## clean TiN(100) surface, MoO2Br2 adsorbed on a full inhibitor layer of bis(dimethylamino)dimethylsilane (bound by SiMe2(NMe2)2 → SiC4H12N* + C2H6N*; 1.1 per nm²), simulation cell cross-section 1.78 nm²
rev-vdW-DF2//r²SCAN+rVV10 results
remark: not checked against measurements
E_ads of the molecule (negative = bound): -3.38 eV

## amorphous Si2N2O with surface coverages of 1.7 nm⁻² for NH2, 3.4 nm⁻² for OH and 3.4 nm⁻² for NH, GeCl4 adsorbed, simulation cell cross-section 1.18 nm²
rev-vdW-DF2//r²SCAN+rVV10 results
remark: not checked against measurements; includes a surface proton's move; one patch of a glass that a learned potential made; the slab has a lower form
E_ads of the molecule (negative = bound): -0.63 eV

## bare W(110), Si2Cl6 adsorbed, 1.13 nm² cell
optB88-vdW//r²SCAN+rVV10 results
remark: not checked against measurements; a lower, reacted state exists
E_ads of the molecule (negative = bound): -0.69 eV

## bare Mo(110) surface, GaCl3 adsorbed on a full inhibitor layer of aniline (bound by aniline → C6H6N* + ½ H2; 2.6 per nm²), simulation cell cross-section 1.54 nm²
rev-vdW-DF2//r²SCAN+rVV10 results
remark: not checked against measurements
E_ads of the molecule (negative = bound): -1.34 eV

## bare Cu(111) surface, HfCl4 adsorbed on a full inhibitor layer of pyridine (bound by pyridine → C5H4N* + ½ H2; 4.7 per nm²), simulation cell cross-section 1.48 nm²
r²SCAN+rVV10 results
remark: not checked against measurements
E_ads of the molecule (negative = bound): -0.38 eV

## OH-terminated amorphous SiO2 (4.1 OH nm⁻²), tetrakis(ethylmethylamido)hafnium adsorbed, simulation cell cross-section 1.45 nm²
r²SCAN+rVV10 results
remark: not checked against measurements; one patch of a glass that a learned potential made; the slab has a lower form
E_ads of the molecule (negative = bound): -1.44 eV

## non-crystalline Si3N4 with 4.3 surface NH2 and 4.3 surface NH per square nanometer, tricarbonyl(trimethylenemethane)ruthenium adsorbed, simulation cell cross-section 1.16 nm²
ωB97M-V//r²SCAN+rVV10 results
remark: not checked against measurements; one patch of a glass that a learned potential made; the slab has a lower form
E_ads of the molecule (negative = bound): -0.72 eV

## OH-terminated amorphous Al2O3 (7.2 OH nm⁻²), H2O adsorbed on a full inhibitor layer of ethanol (bound by EtOH + OH* → C2H5O* + H2O; 5.4 per nm²), simulation cell cross-section 1.11 nm²
ωB97M-V//r²SCAN+rVV10 results
remark: r2SCAN+rVV10 missed its lab check on layers' densities and losses; one patch of a glass that a learned potential made; the reference surface relaxed to a lower form; the slab has a lower form
E_ads of the molecule (negative = bound): -0.84 eV

## unpassivated a-HfO2 slab without adsorbates, MoO2Cl2 adsorbed, simulation cell cross-section 1.19 nm²
ωB97M-V//r²SCAN+rVV10 results
remark: not checked against measurements; one patch of a glass that a learned potential made
E_ads of the molecule (negative = bound): -3.08 eV

## bare Ru(0001) surface, HfCl4 adsorbed on a full inhibitor layer of acetylacetone (enol) (bound by Hacac → C5H7O2* + ½ H2; 2.5 per nm²), simulation cell cross-section 1.57 nm²
rev-vdW-DF2//r²SCAN+rVV10 results
remark: not checked against measurements
E_ads of the molecule (negative = bound): -0.99 eV

## OH-covered Cu2O(100) (5.6 bridging OH per nm²), a model for native Cu oxide, bis(dimethylamino)dimethylsilane adsorbed, simulation cell cross-section 1.43 nm²
HSE06-D3(BJ)//r²SCAN+rVV10 results
remark: not checked against measurements
E_ads of the molecule (negative = bound): -1.10 eV

## bare Pt(111) surface, HfCl4 adsorbed on a full inhibitor layer of ethanol (bound by EtOH → C2H5O* + ½ H2; 4.2 per nm²), less one molecule per cell,, simulation cell cross-section 1.67 nm²
rev-vdW-DF2//r²SCAN+rVV10 results
remark: not checked against measurements
E_ads of the molecule (negative = bound): -1.43 eV

## hydroxylated m-ZrO2(-111) slab carrying 4.5 bridging OH per nm², tetrakis(dimethylamido)hafnium adsorbed on a full inhibitor layer of butanethiol (bound by BuSH + OH* → C4H9S* + H2O; 3.0 per nm²), less one molecule per cell,, simulation cell cross-section 1.33 nm²
rev-vdW-DF2//r²SCAN+rVV10 results
remark: not checked against measurements
E_ads of the molecule (negative = bound): -1.08 eV